rev-vdW-DF2 run on CO* on O-precovered Ir(111), 5.8 O nm⁻², 1.03 nm² of surface per periodic cell finished: shortest C-Ir distance (adsorbate C, surface Ir) = 1.86 Å, adsorbate C–O bond length = 1.15 Å